DFT results

r2SCAN with HSE06 band edges predicts that Mg incorporated on the Cu sublattice in monoclinic Cu2CdSiSeS3 in #8 has a (+1/0) defect level above the top of the valence band of 2.06 eV and a (+1/0) defect level below the bottom of the conduction band of 0.03 eV.
HSE06 hybrid DFT predicts that the (010) face of orthorhombic K2PdSe2 in #71 (outermost layer Se, subsurface K2Pd, from the bulk band edges) has an E_vac − E_CBM of 4.03 eV.
r2SCAN meta-GGA gives the (001) face of orthorhombic Fe5B2 in #65 (outermost layer a half layer of Fe, subsurface Fe2B2) an isotropic part of the surface stress tensor (positive for tension) of 0.8 N/m.
r2SCAN meta-GGA predicts that a neutral Sc vacancy in ScFeSi in Pnma (Sc-rich) has an unrelaxed formation energy E_f of 3.86 eV and a Δμ_tot of 1 μ_B.
r2SCAN with HSE06 band edges gives Ba on Rb's site in RbLaW2O8 in C2/m (remark: further charges may be stable) a (+1/0) defect level above the top of the valence band of 4.16 eV and a (+1/0) defect level below the bottom of the conduction band of 1.04 eV.
r2SCAN+rVV10 gives tetragonal Bi2O2IBr in #99 an E_exfol of 18.2 meV/Å^2, a layer exfoliation energy (ΔE_exf) of 47 meV atom⁻¹ and a vacuum level difference between the two sides of the monolayer of 0.24 eV.
r2SCAN meta-GGA predicts that the (10-11) face of hexagonal SrPd3Al2 in #191 (outermost layer a half layer of Pd, subsurface Al) has an isotropic part of the surface stress tensor (positive for tension) of 0.4 N/m.
r2SCAN with HSE06 band edges predicts that Ag vacancy in Ag2HgSiS4 in I-42m (in the growth that favours it most) has a defect formation energy E^f for a mid-gap Fermi level of 0.20 eV.
r2SCAN with HSE06 band edges gives F incorporated on the O sublattice in schafarzikite-type ZnSb2O4 (8h site at (0.14, 0.4, 0)) a (+1/0) defect level above the top of the valence band of 3.13 eV, a (+1/0) defect level below the bottom of the conduction band of 0.49 eV, a (0/-1) defect level above the top of the valence band of 3.33 eV and a (0/-1) defect level below the bottom of the conduction band of 0.30 eV.
HSE06 hybrid DFT predicts that a random alloy of CuGaTeS in #122 has a bandgap calculated with spin–orbit coupling (SOC) of 1.23 eV.
r2SCAN meta-GGA predicts that the (010) surface of Sr6Zn2N in P21/c (ending in Sr over Sr) has an isotropic part of the surface stress tensor (positive for tension) of 0.3 N/m.
r2SCAN meta-GGA gives a neutral Pt-site vacancy in tetragonal Y2NiPt3Si4 in #115 (1b position, fractional coordinates (0.5, 0.5, 0), platinum-rich conditions) an E_form of 2.62 eV.
r2SCAN with HSE06 band edges predicts that Mg on Sc's site in Ni2Sc2O7 in Fd-3m (in equilibrium with the phases into which the crystal would decompose) has a formation energy in the +3 charge state with the Fermi level at the valence band maximum of 1.40 eV, a formation energy in the +2 charge state with the Fermi level at the valence band maximum of 1.62 eV, a formation energy in the +1 charge state with the Fermi level at the valence band maximum of 1.39 eV, a formation energy in the 0 charge state with the Fermi level at the valence band maximum of 1.30 eV and a formation energy in the -1 charge state with the Fermi level at the valence band maximum of 2.07 eV.
r2SCAN+U gives the (110) face of monoclinic Zn2WO4 in #15 (outermost layer Zn, subsurface O, from the bulk band edges) an E_vac − E_CBM of 2.76 eV.
r2SCAN meta-GGA gives Cs and Sr on each other's sites in orthorhombic Cs5Sr in #65 (charge: 0) an E_f (close antisite pair) of -0.13 eV.
r2SCAN with HSE06 band edges predicts that Cr incorporated on the Cu sublattice in enargite-type Cu3PSe4 (site 2a: 0 0.15 0) has a number of unpaired electrons in the 0 charge state of 5.
r2SCAN meta-GGA gives a self-trapped electron in orthorhombic LiB13C2 in #74 (remark: no self-trapped carrier was found) a trapping energy of 0.00 eV.
r2SCAN meta-GGA gives the (011) face of olivine-type Mg2SiSe4 (outermost layer a half layer of MgSe2, subsurface Mg) a surface formation energy of 0.55 J/m2.
r2SCAN with HSE06 band edges gives P on Ga's site in Ga4AsP3 in P-43m (in the growth that favours it most) a formation energy in the +2 charge state with the Fermi level at the valence band maximum of 0.35 eV, a formation energy in the +1 charge state with the Fermi level at the valence band maximum of 1.22 eV, a formation energy in the 0 charge state with the Fermi level at the valence band maximum of 2.42 eV, a formation energy in the -1 charge state with the Fermi level at the valence band maximum of 4.08 eV and a formation energy in the -2 charge state with the Fermi level at the valence band maximum of 6.11 eV.
r2SCAN+rVV10 gives a neutral Pr-site vacancy in cubic Pr3Au3Bi4 in #220 (Pr-rich growth conditions) an E_form of 4.72 eV.
r2SCAN meta-GGA predicts that the (111) face of Th6Mn23-type Zr6Fe23 in #225 (outermost layer 3 Fe, subsurface Fe) has a vacuum work function of 3.92 eV.
r2SCAN meta-GGA predicts that the (001) face of tetragonal BaNiCuAs2 in #119 (outermost layer a half layer of Ba, subsurface As) has an outward displacement of the outermost Ba atoms relative to the slab centre of -0.43 Å.
HSE06 hybrid DFT predicts that Ta incorporated on the Mo sublattice in α-MoO3 in #62 (remark: further charges may be stable) has a (+2/+1) defect level above the top of the valence band of 1.35 eV, a (+2/+1) defect level below the bottom of the conduction band of 2.20 eV, a (+1/0) defect level above the top of the valence band of 1.47 eV, a (+1/0) defect level below the bottom of the conduction band of 2.07 eV, a (0/-1) defect level above the top of the valence band of 1.60 eV and a (0/-1) defect level below the bottom of the conduction band of 1.95 eV.
r2SCAN+U predicts that the (10-10) face of 6H-Ba3CoSb2O9 (outermost layer a half layer of Ba2Co2, subsurface O) has a surface formation energy of 0.89 J/m2.
r2SCAN meta-GGA predicts that the (100) surface of Y5Rh2In4 in Pbam (ending in Y over In) has a surface formation energy of 1.16 J/m2.
r2SCAN+rVV10 with HSE06 band edges gives a Zn-site vacancy in orthorhombic CsTmZnTe3 in #63 (remark: further charges may be stable) a number of unpaired electrons in the -1 charge state of 1 and a number of unpaired electrons in the -2 charge state of 0.00.
r2SCAN with HSE06 band edges gives the H interstitial in orthorhombic AgPS in #62 a (+1/-1) defect level above the top of the valence band of 0.57 eV and a (+1/-1) defect level below the bottom of the conduction band of 0.32 eV.
r2SCAN+rVV10 gives Ca2RhB in C2/m an E_form of -0.34 eV per atom.
r2SCAN meta-GGA predicts that a neutral O-site vacancy in monoclinic YOF in #14 (O-rich growth conditions) has an E_form of 7.15 eV.
HSE06 hybrid DFT gives an O-site vacancy in triclinic SrY2Si3O10 in #2 (atomic position 2i: 0.03, 0.71, 0.04) a (+2/0) defect level above the top of the valence band of 3.31 eV, a (+2/0) defect level below the bottom of the conduction band of 3.51 eV, a (0/-1) defect level above the top of the valence band of 6.57 eV and a (0/-1) defect level below the bottom of the conduction band of 0.24 eV.
r2SCAN with HSE06 band edges predicts that the Mg self-interstitial in akimotoite (MgSiO3) in #148 (remark: further charges may be stable) has a number of unpaired electrons in the +2 charge state of 0.00 and a number of unpaired electrons in the +1 charge state of 1.
r2SCAN meta-GGA predicts that the (10-12) face of hexagonal LaPdP in #194 (outermost layer PdP, subsurface 2 La) has an outward displacement of the outermost Pd atoms relative to the slab centre of -0.13 Å and an outward displacement of the outermost P atoms relative to the slab centre of -0.24 Å.